Compound, Symmetry, Case, measured, Theory, Result
rhombohedral GeSb₂Se₂Te₂, R-3m, "+2% biaxial strain parallel to (10-10), zero out-of-plane strain", -, PET-OMat-S (machine-learned potential), lowest optical phonon at the zone centre (negative if imaginary) -50.93 cm⁻¹
zinc-blende magnesium selenide, -, "biaxial ε_∥ = -1.5%, (001) plane", "unstrained MgSe (phase not stated): refractive index = 2.48 (at 589 nm); unstrained MgSe (rock-salt, Fm-3m): electronic permittivity = 5.95", DFT (PBEsol), lowest optical phonon at the zone centre (negative if imaginary) 270.9 cm⁻¹; mean electronic relative permittivity 4.767; long-wavelength refractive index (mean over directions) 2.183; birefringence (extraordinary less ordinary index) 0.005
tetragonal ZrNiCuSi₂, I-4m2, -, -, HSE06 hybrid DFT, lowest optical phonon at the zone centre (negative if imaginary) 164.8 cm⁻¹
VTaC, P21/m, -, -, DFT (PBEsol), lowest optical phonon at the zone centre (negative if imaginary) 142.4 cm⁻¹; electron-phonon coupling constant λ 0.178; electrons' mean free path at 300 K 10.19 nm
A15 V₃Pt, Pm-3n, +1.5% [110] uniaxial strain, -, CHGNet 0.3.0 (machine-learned potential), lowest optical phonon at the zone centre (negative if imaginary) -46.26 cm⁻¹
hexagonal BaPtZn, P6₃/mmc, -1% [11-20] uniaxial strain, -, HSE06 hybrid DFT, lowest optical phonon at the zone centre (negative if imaginary) 48.06 cm⁻¹
trigonal Al₃PAs₂, P3m1, in the Al₃PSb₂ lattice, -, DFT (PBEsol), lowest optical phonon at the zone centre (negative if imaginary) 47.72 cm⁻¹
cubic Ti₆PdPt, Pm-3, "+2.25% biaxial strain parallel to (110), zero out-of-plane strain", -, EAM (force field), lowest optical phonon at the zone centre (negative if imaginary) 65.99 cm⁻¹
rhombohedral ordered ZnS₀.₂Se₀.₄Te₀.₄, R3m, -, -, PET-OMAD-S+D3(BJ) (machine-learned potential), lowest optical phonon at the zone centre (negative if imaginary) 29.09 cm⁻¹; mean lattice thermal conductivity at 300 K 8.711 W/(m K); lattice thermal conductivity across the c axis at 300 K 9.691 W/(m K); lattice thermal conductivity along the c axis at 300 K 6.751 W/(m K); mean lattice thermal conductivity at 300 K with a single isotope of each element 9.026 W/(m K)
tetragonal AgCdAsS₄, I-4, in the AgZnAsS₄ lattice, -, DFT (PBEsol), lowest optical phonon at the zone centre (negative if imaginary) 51.54 cm⁻¹; mean electronic relative permittivity 9.094; long-wavelength refractive index (mean over directions) 3.016
tetragonal WPtCu, P4/nmm, "biaxial ε_∥ = -2%, (110) plane", -, DFT (PBEsol), lowest optical phonon at the zone centre (negative if imaginary) 55.32 cm⁻¹
ScPtAg, I4mm, -, -, DFT (PBEsol), lowest optical phonon at the zone centre (negative if imaginary) 112.3 cm⁻¹